[r2SCAN-D4//ωB97X-D3(BJ)] the gas-phase dissociative ionization e⁻ + LaCl3(thf) → LaCl3 + THF⁺ + 2 e⁻, thf: tetrahydrofuran (remark: not checked against measurements): reaction threshold energy from thermochemistry at 0 K = 10.23 eV
[B2GP-PLYP-D3(BJ)//ωB97X-D3(BJ)] gas-phase dissociative electron attachment e⁻ + Te(NHMe)(NEtMe) → Te(NEtMe)⁻ + NHMe (remark: not checked against measurements): reaction threshold energy from thermochemistry at 0 K = 0.38 eV
[CCSD(T)//ωB97X-D3(BJ)] gas-phase dissociative electron attachment e⁻ + HNsBu2 → CH3CHNHCH(CH3)CH2CH3 + C2H5⁻, parent molecule: di-sec-butylamine (remark: not checked against measurements): reaction threshold energy from thermochemistry at 0 K = 3.62 eV
[PBE0-D3(BJ)//ωB97X-D3(BJ)] the gas-phase dissociative ionization e⁻ + Mn(OH)(Me-amd) → Mn(Me-amd)⁺ + OH + 2 e⁻, Me-amd: N,N'-dimethylacetamidinato (remark: not checked against measurements): reaction threshold energy from thermochemistry at 0 K = 10.24 eV
[CCSD(T)//ωB97X-D3(BJ)] gas-phase dissociative ionization e⁻ + SiMe2(NMe2)2 → SiMe2(NMe2) + NMe2⁺ (rearranged) + 2 e⁻ (remark: not checked against measurements): reaction threshold energy from thermochemistry at 0 K = 9.89 eV
[ωB97M-V//ωB97X-D3(BJ)] gas-phase reaction e + Fe(CO)₃(PF₃) → PF₃⁺ + Fe(CO)₃ + 2e (remark: not checked against measurements; a ground state's spin is unsure): reaction threshold energy from thermochemistry at 0 K = 12.69 eV
[r2SCAN-D4//ωB97X-D3(BJ)] gas-phase dissociative electron attachment e⁻ + LaEt2(NH2) → LaEt(NH2) + C2H5⁻ (remark: not checked against measurements): reaction threshold energy from thermochemistry at 0 K = 2.81 eV
[B2GP-PLYP-D3(BJ)//ωB97X-D3(BJ)] the gas-phase dissociative ionization e⁻ + PdCpH → PdCp⁺ + H + 2 e⁻ (remark: not checked against measurements): reaction threshold energy from thermochemistry at 0 K = 9.31 eV